W on Hf's site next to a vacancy of O in monoclinic HfO2 [P21/c] (charge -2, spin 1, on the O site with 3 Hf at a mean 2.08 Å, about C1 symmetry, nucleus: Hf with 6 O at 2.06 to 2.38 Å and 1 W at 2.75 Å, 2.75 Å from the atom with the most spin) was studied in r2SCAN on HSE06 geometries (remark: the ground state is unsure), where its spin density integrated over the atom's Voronoi cell equals 0.029 electrons.
Within LAK on r2SCAN geometries, an In atom (bonded to 5 O; 3.72 Å from the defect) at an O vacancy holding two H (charge +2; as one H on metal and a hydroxyl; the missing O was bonded to 4 In; nearest metals In at 1.9 Å, In at 2.0 Å, In at 2.4 Å, In at 2.6 Å and In at 3.3 Å) in amorphous In-Zn oxide (In:Zn = 2:1) (remark: such values missed their lab check, which had only other elements; a learned potential made the glass; includes a lasting rearrangement of the glass) is found to have a C_Q(¹¹⁵In) of -169 MHz.